Calculated properties

r²SCAN+rVV10 run on As4Te4SeS (P2/m) finished: enthalpy of formation = -0.05 eV/atom
DFT-LDA run on Ga₅AsSb₄ (#160) finished: enthalpy of formation = -0.17 eV/atom
rVV10 run on PoTe₃Se₈ (#10) finished: enthalpy of formation = -0.01 eV/atom
DFT (PBEsol) run on NaFeO6Cl (P312) finished: enthalpy of formation = -0.56 eV/atom
WC run on Li2CdSnS3Se (Cm) (remark: doubtful: it includes the strain energy of another functional's geometry) finished: enthalpy of formation = -0.85 eV/atom
TM run on Ga₃Al₂P₄Sb (#160) (remark: doubtful: the cell isn't fully relaxed) finished: enthalpy of formation = -0.33 eV/atom
N12 run on Ga₄Al₂N₄SbP (#8) finished: enthalpy of formation = -0.24 eV/atom
PET-MAD-S 1.6 (machine-learned potential) run on CuPdAs (P4/nmm) finished: enthalpy of formation = -0.16 eV/atom
r2SCAN meta-GGA run on IrCuAl₂ (#67) finished: enthalpy of formation = -0.72 eV/atom
r2SCAN meta-GGA run on V₃Re₂WP₆ (#162) finished: enthalpy of formation = -0.61 eV/atom
r2SCAN meta-GGA run on SnN₃Cl (#11) finished: enthalpy of formation = 0.02 eV/atom
MACE-MPA-0 (machine-learned potential) run on Ca2SnSb2 (Immm) finished: enthalpy of formation = -0.69 eV/atom
N12 run on BaRuAs₂ (#166) finished: enthalpy of formation = -0.56 eV/atom
SCAN run on Ba₂AlBiO₆ (#225) (remark: doubtful: it includes the strain energy of another functional's geometry) finished: enthalpy of formation = -2.48 eV/atom
r2SCAN meta-GGA run on LiClF (#139) finished: enthalpy of formation = -1.95 eV/atom
r2SCAN meta-GGA run on In₄AlSb₅ (#160) finished: enthalpy of formation = -0.24 eV/atom